First-principles data

| formula | symmetry | system | functional | result |
|---|---|---|---|---|
| Cu2Ge | P4/nmm | - | r2SCAN meta-GGA | density of electronic states g(E) within roughly 0.2 eV on either side of the Fermi level 0.330 states/eV per atom; energy per atom referenced to the Fm-3m structure -72.10 meV atom⁻¹ |
| InNSc2Y | P4/mmm | (100) biaxial strain, ε = +3% | r2SCAN meta-GGA | density of electronic states g(E) within roughly 0.2 eV on either side of the Fermi level 0.532 states/eV per atom; E(ε) − E(0) 21.68 meV atom⁻¹; direction-averaged in-plane stress σip (positive for tension) 5.717 GPa |
| LaFe2Ga | P63/mmc | on the lattice of LaFe2Si | r2SCAN meta-GGA | density of electronic states g(E) within roughly 0.2 eV on either side of the Fermi level 0.528 states/eV per atom; spin polarization P close to the Fermi level 29.95 %; modulus of rigidity (Hill average) 37.22 GPa; isotropic Young's modulus in the Voigt–Reuss–Hill (VRH) scheme 99.20 GPa; c11 205.1 GPa; c12 91.25 GPa |
| Al5N3PAs | R3m | - | r2SCAN meta-GGA | density of electronic states g(E) within roughly 0.2 eV on either side of the Fermi level 0.095 states/eV per atom |
| AlAs2In2Sb | P-3m1 | (0001) biaxial strain, ε∥ = -1.5%, ε⊥ = 0 | DFT (PBEsol) | density of electronic states g(E) within roughly 0.2 eV on either side of the Fermi level 0.444 states/eV per atom; E(ε) − E(0) 5.007 meV atom⁻¹; direction-averaged in-plane stress σip (positive for tension) -2.447 GPa |
| GaNi7 | I4/mmm | - | HSEsol | density of electronic states g(E) within roughly 0.2 eV on either side of the Fermi level 0.252 states/eV per atom; spin polarization P close to the Fermi level -4.00 %; largest atomic spin magnetic moment 0.979 μ_B |
| Mn2P2Ti | I4/mmm | - | DFT (PBEsol) | density of electronic states g(E) within roughly 0.2 eV on either side of the Fermi level 0.981 states/eV per atom |
| InPt3 | I4/mmm | under uniaxial strain of +2.4% in the [110] direction, other dimensions fixed | HSE03 | density of electronic states g(E) within roughly 0.2 eV on either side of the Fermi level 0.644 states/eV per atom; mean magnitude of the group velocity on the Fermi surface 4.518 10⁵ m/s; E(ε) − E(0) 7.588 meV atom⁻¹; σ_uniaxial (tensile > 0) 5.851 GPa |
| Cu3Mo | Fm-3m | lattice fixed to that of TiCu3 | TM | density of electronic states g(E) within roughly 0.2 eV on either side of the Fermi level 0.737 states/eV per atom; mean magnitude of the group velocity on the Fermi surface 2.680 10⁵ m/s |
| CrB-type GaLa | - | - | DFT (PBEsol) | density of electronic states g(E) within roughly 0.2 eV on either side of the Fermi level 0.955 states/eV per atom; mean magnitude of the group velocity on the Fermi surface 2.352 10⁵ m/s |
| PtSe4V | C2/m | lattice fixed to that of MnPtSe4 | r2SCAN+rVV10 | density of electronic states g(E) within roughly 0.2 eV on either side of the Fermi level 0.436 states/eV per atom; spin polarization P close to the Fermi level 59.57 %; largest atomic spin magnetic moment 1.559 μ_B |
| GaGe2LiRu4 | P4/mmm | - | r2SCAN meta-GGA | density of electronic states g(E) within roughly 0.2 eV on either side of the Fermi level 0.830 states/eV per atom |
| CoFe3MnNi | P4mm | (001) biaxial strain, ε∥ = +1.6%, ε⊥ = 0 | optB86b-vdW | density of electronic states g(E) within roughly 0.2 eV on either side of the Fermi level 1.370 states/eV per atom; spin polarization P close to the Fermi level -23.67 %; largest atomic spin magnetic moment 2.745 μ_B |
| Hf2ZrS3Te3 | P3m1 | - | SCAN | density of electronic states g(E) within roughly 0.2 eV on either side of the Fermi level 0.229 states/eV per atom |
| InPd3Sn2 | P6/mmm | lattice fixed to that of Ni3InSn2 | r2SCAN-L | density of electronic states g(E) within roughly 0.2 eV on either side of the Fermi level 0.229 states/eV per atom |
| VWZn | P3m1 | (11-20) biaxial strain, ε = -2% | DFT (PBEsol) | density of electronic states g(E) within roughly 0.2 eV on either side of the Fermi level 0.689 states/eV per atom; mean magnitude of the group velocity on the Fermi surface 3.216 10⁵ m/s; E(ε) − E(0) 15.29 meV atom⁻¹; direction-averaged in-plane stress σip (positive for tension) -9.095 GPa |